Compound & Space group & Functional & Result \\
\hline
ordered W0.75Mo0.25Te0.5Se1.5 & P3m1, #156 & r2SCAN+rVV10 & mean Bader charge (W) 1.02 e; mean Bader charge (Mo) 1.08 e; mean Bader charge (Te) -0.32 e; mean Bader charge (Se) -0.58 e \\
CeINbO4 & C2/m, #12 & r2SCAN meta-GGA & mean Bader charge (Ce) 2.36 e; mean Bader charge (Nb) 2.76 e; mean Bader charge (O) -1.19 e; mean Bader charge (I) -0.37 e \\
Ba4AlSi3 & Pmm2 & r2SCAN meta-GGA & mean Bader charge (Ba) 1.11 e; mean Bader charge (Al) -0.03 e; mean Bader charge (Si) -1.47 e \\
AlAs2Ni7Sb2 & I4/mmm, #139 & r2SCAN meta-GGA & mean Bader charge (Ni) -0.32 e; mean Bader charge (Al) 2.01 e; mean Bader charge (Sb) 0.26 e; mean Bader charge (As) -0.15 e \\
CaCoGe3 & I4mm, #107 & r2SCAN meta-GGA & mean Bader charge (Ca) 1.39 e; mean Bader charge (Co) -0.47 e; mean Bader charge (Ge) -0.31 e \\
CuGaRhS4 & P4122, #91 & r2SCAN meta-GGA & mean Bader charge (Cu) 0.64 e; mean Bader charge (Ga) 1.34 e; mean Bader charge (Rh) 0.64 e; mean Bader charge (S) -0.65 e \\
4H-SeZn & P63mc, #186 & r2SCAN meta-GGA & mean Bader charge (Zn) 0.84 e; mean Bader charge (Se) -0.84 e \\
YOS & Cmce & r2SCAN meta-GGA & mean Bader charge (Y) 2.17 e; mean Bader charge (O) -1.43 e; mean Bader charge (S) -0.74 e \\
ordered La3Mg1.5Zn0.5 & P21/m, #11 & r2SCAN meta-GGA & mean Bader charge (La) 0.46 e; mean Bader charge (Mg) -0.46 e; mean Bader charge (Zn) -1.37 e \\
AuCoTa & Cmcm, #63 & r2SCAN meta-GGA & mean Bader charge (Ta) 1.31 e; mean Bader charge (Co) -0.66 e; mean Bader charge (Au) -0.65 e \\
Cs4O6RbRe & C2/m, #12 & r2SCAN meta-GGA & mean Bader charge (Cs) 0.83 e; mean Bader charge (Rb) 0.85 e; mean Bader charge (Re) 3.06 e; mean Bader charge (O) -1.21 e \\
Hf2InPd9 & P4/mmm, #123 & r2SCAN meta-GGA & mean Bader charge (Hf) 1.85 e; mean Bader charge (Pd) -0.50 e; mean Bader charge (In) 0.81 e \\
BaGa4Mg & P6/mmm, #191 & r2SCAN meta-GGA & mean Bader charge (Ba) 1.17 e; mean Bader charge (Mg) 1.52 e; mean Bader charge (Ga) -0.67 e \\
Y2InAs & Cmcm & r2SCAN+rVV10 & mean Bader charge (Y) 1.69 e; mean Bader charge (In) -1.43 e; mean Bader charge (As) -1.94 e \\
MnP-type PtSi & - & r2SCAN meta-GGA & mean Bader charge (Pt) -1.15 e; mean Bader charge (Si) 1.15 e \\
H6IrRb3 & Fm-3m, #225 & r2SCAN meta-GGA & mean Bader charge (Rb) 0.80 e; mean Bader charge (Ir) 0.13 e; mean Bader charge (H) -0.42 e \\
BiGeKS3 & P21/m, #11 & r2SCAN+rVV10 & mean Bader charge (K) 0.83 e; mean Bader charge (Bi) 1.38 e; mean Bader charge (Ge) 0.73 e; mean Bader charge (S) -0.98 e \\
Ga2I8Ra & C2/m, #12 & r2SCAN+rVV10 & mean Bader charge (Ra) 1.59 e; mean Bader charge (Ga) 1.06 e; mean Bader charge (I) -0.46 e \\
RbLaMnWO6 & P21 & r2SCAN+U & mean Bader charge (Rb) 0.84 e; mean Bader charge (La) 2.20 e; mean Bader charge (Mn) 1.58 e; mean Bader charge (W) 3.16 e; mean Bader charge (O) -1.30 e \\
Al2BaSe4 & P4/nbm, #125 & r2SCAN+rVV10 & mean Bader charge (Ba) 1.51 e; mean Bader charge (Al) 2.23 e; mean Bader charge (Se) -1.50 e \\
Ba5RhPd & C2/c & r2SCAN meta-GGA & mean Bader charge (Ba) 0.73 e; mean Bader charge (Rh) -1.88 e; mean Bader charge (Pd) -1.78 e \\
Ba2AgGaN & P21/m & r2SCAN+rVV10 & mean Bader charge (Ba) 1.24 e; mean Bader charge (Ag) -0.96 e; mean Bader charge (Ga) 0.18 e; mean Bader charge (N) -1.71 e \\
I8MgMn3 & R-3m, #166 & r2SCAN+U+rVV10 & mean Bader charge (Mg) 1.68 e; mean Bader charge (Mn) 1.22 e; mean Bader charge (I) -0.67 e \\
Mn2O14RaSi4Sr2 & C2, #5 & r2SCAN+U & mean Bader charge (Ra) 1.69 e; mean Bader charge (Sr) 1.67 e; mean Bader charge (Mn) 1.85 e; mean Bader charge (Si) 3.31 e; mean Bader charge (O) -1.57 e \\